{"formula": "NiGa₂TeO₆", "sg": "C2/c, No. 15", "case": "at 600 kelvin", "xc": "r2SCAN+U", "cubic forces at classical thermal displacements percent of harmonic": 22, "four phonon percent of heat carrying phonons scattering": 10, "tunnelling percent of conductivity": 15}
{"formula": "Co₇O₂(AsO₆)(AsO₄)", "sg": "Imma, No. 74", "case": "at 600 kelvin", "xc": "r2SCAN+U", "cubic forces at classical thermal displacements percent of harmonic": 22, "four phonon percent of heat carrying phonons scattering": 8, "tunnelling percent of conductivity": 19}
{"formula": "CaLa₂ZrO₆ (calcium lanthanum zirconium oxide)", "sg": "R3, No. 146", "case": "at 300 kelvin", "xc": "r2SCAN meta-GGA", "cubic forces at classical thermal displacements percent of harmonic": 15, "four phonon percent of heat carrying phonons scattering": 4, "tunnelling percent of conductivity": 7}
{"formula": "NdPS", "sg": "Pnma, No. 62", "case": "at 600 kelvin", "xc": "r2SCAN meta-GGA", "cubic forces at classical thermal displacements percent of harmonic": 23, "four phonon percent of heat carrying phonons scattering": 8, "tunnelling percent of conductivity": 7}
{"formula": "ZnBe₃O₄ (zinc beryllium oxide)", "sg": "I-42m, No. 121", "case": "at 300 kelvin", "xc": "r2SCAN meta-GGA", "cubic forces at classical thermal displacements percent of harmonic": 14, "four phonon percent of heat carrying phonons scattering": 3, "tunnelling percent of conductivity": 1}
{"formula": "BaCaAl₄O₈ (barium calcium aluminum oxide)", "sg": "Imm2, No. 44", "case": "at 600 kelvin", "xc": "r2SCAN meta-GGA", "cubic forces at classical thermal displacements percent of harmonic": 21, "four phonon percent of heat carrying phonons scattering": 15, "tunnelling percent of conductivity": 26}
{"formula": "SrPtIrO6", "sg": "P312", "case": "at 600 K", "xc": "r2SCAN meta-GGA", "cubic forces at classical thermal displacements percent of harmonic": 21, "four phonon percent of heat carrying phonons scattering": 10, "tunnelling percent of conductivity": 6}
{"formula": "V₄O₇F₅", "sg": "P1, No. 1", "case": "at 600 kelvin", "xc": "r2SCAN+U", "cubic forces at classical thermal displacements percent of harmonic": 22, "four phonon percent of heat carrying phonons scattering": 18, "tunnelling percent of conductivity": 41}
{"formula": "BaVO₂(PO₄)", "sg": "P2₁/c, No. 14", "case": "at 300 kelvin", "xc": "r2SCAN meta-GGA", "cubic forces at classical thermal displacements percent of harmonic": 14, "four phonon percent of heat carrying phonons scattering": 14, "tunnelling percent of conductivity": 17}
{"formula": "cristobalite-type BPO₄", "sg": "I-4, No. 82", "case": "at 600 kelvin", "xc": "r2SCAN meta-GGA", "cubic forces at classical thermal displacements percent of harmonic": 16, "four phonon percent of heat carrying phonons scattering": 14, "tunnelling percent of conductivity": 2}
{"formula": "NaHoP₂O₇", "sg": "P2₁/c, No. 14", "case": "at 300 kelvin", "xc": "r2SCAN meta-GGA", "cubic forces at classical thermal displacements percent of harmonic": 13, "four phonon percent of heat carrying phonons scattering": 21, "tunnelling percent of conductivity": 30}
{"formula": "La₂O₂Te", "sg": "I4/mmm, No. 139", "case": "at 600 kelvin", "xc": "r2SCAN meta-GGA", "cubic forces at classical thermal displacements percent of harmonic": 20, "four phonon percent of heat carrying phonons scattering": 20, "tunnelling percent of conductivity": 4}
{"formula": "monazite-type CaSO₄", "sg": "P2₁/c, No. 14", "case": "at 600 kelvin", "xc": "r2SCAN meta-GGA", "cubic forces at classical thermal displacements percent of harmonic": 19, "four phonon percent of heat carrying phonons scattering": 30, "tunnelling percent of conductivity": 53}
{"formula": "beta-OsP₄", "sg": "P-1, No. 2", "case": "at 300 kelvin", "xc": "r2SCAN meta-GGA", "cubic forces at classical thermal displacements percent of harmonic": 11, "four phonon percent of heat carrying phonons scattering": 1, "tunnelling percent of conductivity": 0.00}
{"formula": "BaY₂O₄ (barium yttrium oxide)", "sg": "Fd-3m, No. 227", "case": "at 600 kelvin", "xc": "r2SCAN meta-GGA", "cubic forces at classical thermal displacements percent of harmonic": 22, "four phonon percent of heat carrying phonons scattering": 6, "tunnelling percent of conductivity": 13}
{"formula": "Pb2O3", "sg": "R-3", "case": "at 600 K", "xc": "r2SCAN+rVV10", "cubic forces at classical thermal displacements percent of harmonic": 25, "four phonon percent of heat carrying phonons scattering": 10, "tunnelling percent of conductivity": 18}
{"formula": "ThOTe", "sg": "P4/nmm, No. 129", "case": "at 300 kelvin", "xc": "r2SCAN+rVV10", "cubic forces at classical thermal displacements percent of harmonic": 12, "four phonon percent of heat carrying phonons scattering": 7, "tunnelling percent of conductivity": 3}
{"formula": "BiGaO₃ (bismuth gallium oxide)", "sg": "Pmc2₁, No. 26", "case": "at 300 kelvin", "xc": "r2SCAN meta-GGA", "cubic forces at classical thermal displacements percent of harmonic": 14, "four phonon percent of heat carrying phonons scattering": 20, "tunnelling percent of conductivity": 15}
{"formula": "CaSnI₄ (calcium tin iodide)", "sg": "C2/m, No. 12", "case": "at 300 kelvin", "xc": "r2SCAN+rVV10", "cubic forces at classical thermal displacements percent of harmonic": 28, "four phonon percent of heat carrying phonons scattering": 16, "tunnelling percent of conductivity": 6}
{"formula": "DyNiSb (dysprosium nickel antimonide)", "sg": "F-43m, No. 216", "case": "at 600 kelvin", "xc": "r2SCAN meta-GGA", "cubic forces at classical thermal displacements percent of harmonic": 20, "four phonon percent of heat carrying phonons scattering": 14, "tunnelling percent of conductivity": 3}
{"formula": "YRhF₆ (yttrium rhodium fluoride)", "sg": "R-3, No. 148", "case": "at 600 kelvin", "xc": "r2SCAN meta-GGA", "cubic forces at classical thermal displacements percent of harmonic": 26, "four phonon percent of heat carrying phonons scattering": 26, "tunnelling percent of conductivity": 29}
{"formula": "AlGeS", "sg": "R-3m, No. 166", "case": "at 300 kelvin", "xc": "r2SCAN+rVV10", "cubic forces at classical thermal displacements percent of harmonic": 16, "four phonon percent of heat carrying phonons scattering": 7, "tunnelling percent of conductivity": 0.00}
{"formula": "KGdGeS₄", "sg": "P2₁, No. 4", "case": "at 300 kelvin", "xc": "r2SCAN+rVV10", "cubic forces at classical thermal displacements percent of harmonic": 19, "four phonon percent of heat carrying phonons scattering": 11, "tunnelling percent of conductivity": 12}
{"formula": "CaScO(BO₃)", "sg": "Pnma, No. 62", "case": "at 300 kelvin", "xc": "r2SCAN meta-GGA", "cubic forces at classical thermal displacements percent of harmonic": 14, "four phonon percent of heat carrying phonons scattering": 14, "tunnelling percent of conductivity": 22}
{"formula": "ErSeI", "sg": "Pmmn, No. 59", "case": "at 300 kelvin", "xc": "r2SCAN+rVV10", "cubic forces at classical thermal displacements percent of harmonic": 19, "four phonon percent of heat carrying phonons scattering": 17, "tunnelling percent of conductivity": 2}
{"formula": "SrSnIrO₆ (strontium tin iridium oxide)", "sg": "P-31c, No. 163", "case": "at 300 kelvin", "xc": "r2SCAN meta-GGA", "cubic forces at classical thermal displacements percent of harmonic": 15, "four phonon percent of heat carrying phonons scattering": 6, "tunnelling percent of conductivity": 3}
{"formula": "AgZnNi2F8", "sg": "C2/m", "case": "at 300 K", "xc": "r2SCAN+U", "cubic forces at classical thermal displacements percent of harmonic": 21, "four phonon percent of heat carrying phonons scattering": 13, "tunnelling percent of conductivity": 12}
{"formula": "AuAsSe", "sg": "Cm, No. 8", "case": "at 600 kelvin", "xc": "r2SCAN+rVV10", "cubic forces at classical thermal displacements percent of harmonic": 26, "four phonon percent of heat carrying phonons scattering": 18, "tunnelling percent of conductivity": 1}
{"formula": "GeS", "sg": "P3m1, No. 156", "case": "at 600 kelvin", "xc": "r2SCAN+rVV10", "cubic forces at classical thermal displacements percent of harmonic": 24, "four phonon percent of heat carrying phonons scattering": 17, "tunnelling percent of conductivity": 2}
{"formula": "Mg₄NF₅", "sg": "C2/m, No. 12", "case": "at 300 kelvin", "xc": "r2SCAN meta-GGA", "cubic forces at classical thermal displacements percent of harmonic": 16, "four phonon percent of heat carrying phonons scattering": 23, "tunnelling percent of conductivity": 24}
{"formula": "MgHgZn₂S₄ (magnesium mercury zinc sulfide)", "sg": "I-42m, No. 121", "case": "at 300 kelvin", "xc": "r2SCAN meta-GGA", "cubic forces at classical thermal displacements percent of harmonic": 23, "four phonon percent of heat carrying phonons scattering": 23, "tunnelling percent of conductivity": 3}
{"formula": "KZnAs (potassium zinc arsenide)", "sg": "P6₃/mmc, No. 194", "case": "at 300 kelvin", "xc": "r2SCAN+rVV10", "cubic forces at classical thermal displacements percent of harmonic": 21, "four phonon percent of heat carrying phonons scattering": 15, "tunnelling percent of conductivity": 2}